First-principles data

| formula | symmetry | functional | remark | energy of mixing from La2Ti2SiO9 and La2Ti2GeO9 in the C2/m structure [meV/atom] |
|---|---|---|---|---|
| Ti₄La₄SiGeO₁₈ | Cm | r2SCAN | doubtful: the cell and its end members may not have kept one structure | -0.633 |